DFT results

When atomic fluorine adsorbed on the (111) surface of Ir (iridium) (Fm-3m, no. 225) (unreconstructed vicinal (332), close-packed B-type steps (triangular microfacet), terrace width 12.5 Å, one F per 8.1 Å of step length, F at a step site bound to 1 step-edge Ir) is calculated with PBEsol (remark: not checked against measurements), the energy relative to the most stable terrace site is -0.56 eV.

When adsorbed atomic Br on the (111) surface of Cu (Fm-3m) (unreconstructed, with the A step (close-packed, with a square microfacet), on the vicinal (557) surface with terraces 12.4 Å wide, one Br per 7.6 Å of step, with Br at the step, bonded to 2 Cu of the step's edge) is calculated with RPBE on rescaled PBEsol geometries (remark: not checked against measurements), the energy relative to the most stable terrace site is -0.33 eV.